Calculated properties

- amorphous 43.1Ga₂O₃–46.2GeO₂–10.8Al₂O₃ (mol%): r2SCAN+rVV10 (remark: a learned potential made the glass) mass density 4.794 g/cm^3, Young's modulus of elasticity 107 GPa, average cation coordination number 4.69, mean nearest-neighbour bond distance 1.863 angstrom, ΔE_form -2.06 eV per atom